1. MgRh4Ge6 [I-42m], neutral N interstitial, 33-atom cell: rMS-RPBEl density of states within about 0.4 eV of the Fermi level 0.229 states/eV per atom
2. rhombohedral WRu3Ge4 (tungsten ruthenium germanide) [No. 146], neutral Ge on the W site (GeW), 32-atom supercell: AM05 density of states within about 0.4 eV of the Fermi level 0.563 states/eV per atom
3. BaMg2AgZn [I4mm], Au substituting for Ag, 1 in 9: DFT (r2SCAN) density of states within about 0.4 eV of the Fermi level 0.629 states/eV per atom
4. tetragonal Nb-Fe-Pd compound NbFePd14 [No. 123], neutral Fe on the Pd site (FePd) (site 4 of 5), 32-atom supercell: r2SCAN+rVV10 density of states within about 0.4 eV of the Fermi level 0.815 states/eV per atom, spin polarisation near the Fermi level -14.93 %, net spin moment of the cell 12.58 μB, largest spin moment on one atom 3.561 μB